Calculated properties

When the reaction O-H* + AlH3(NMe3) → O-AlH2(NMe3)* + H2 (AlH3(NMe3) = trihydrido(trimethylamine)aluminium) on amorphous SiO2 with 4.1 OH/nm² (1.45 nm² surface unit cell) is calculated with r2SCAN+rVV10 (remark: one patch of a glass that a learned potential made; the slab has a lower form), the H-H separation at the saddle point (bond formed in the reaction) is 1.06 angstrom, the dTS(Al–O) of the bond formed in the reaction is 2.05 angstrom, the O–H separation at the saddle point for the bond that breaks is 1.19 angstrom, the Al–H separation at the saddle point for the bond that breaks is 1.77 angstrom, the lower bound on the saddle-point imaginary frequency is 896 cm-1 and the ZPE correction to the transition-state energy, relative to the separated reactants is -0.01 eV.